Simulation summary

ZrBrCl (R3m), sheet, 2 layers by rVV10 → m_e* 0.85 m_0
CoTeMoO₆ (P2₁2₁2), 2D sheet, thickness 1 layer by rVV10 (remark: not the ground state; doubtful) → m_e* 4.68 m_0
Zn₈Te₃Se₅ (Cm) by GLLB-SC → m_e* 0.20 m_0
Sn₃S₅Se (Cm) by r2SCAN+rVV10 (remark: doubtful) → m_e* 0.44 m_0
Mg₂Zn₈Se₂Te₅S₃ (Pm) by PBEsol → m_e* 0.12 m_0
SrCaGeO₄ (Cmcm) by PBEsol (remark: doubtful: it relaxed to a cell whose proportions differ from the given one's by over 8%) → m_e* 0.41 m_0
KTlCdSnTe₄ (I222) by r2SCAN+SOC → m_e* 0.31 m_0
CsKCuBrCl₆ (I-4m2) by PBEsol → m_e* 0.27 m_0